When La4Sb2PS [P2/m, monoclinic] is calculated with r2SCAN+rVV10, the ωp is 3.13 eV, the Fermi-surface rms average of vF is 6.28 ×10⁵ m/s, the ρ0 × λ is 31.6 ×10⁻¹⁶ Ω m², the minimum plasma frequency is 3.08 eV, the max. plasma freq. is 3.18 eV and the resistivity scaling figure of merit ρλ for the best axis is 30.6 ×10⁻¹⁶ Ω m².
We ran r2SCAN shifted to the HSE06 gap on CuF2 [Pbcn] and found that its long-wavelength refractive index is 1.62, its ion-clamped dielectric constant is 2.62, its RI at 589 nm is 1.64, its long-wavelength Δn is 0.119, its birefringence at 589 nm is 0.130 and its Abbe number Vd is 34.